Within r²SCAN, Lu substituting for Sc in ScNi2In (Fm-3m) (1 in 8) is found to have a density of electronic states g(E) within roughly 0.4 eV on either side of the Fermi level of 0.651 states/eV per atom.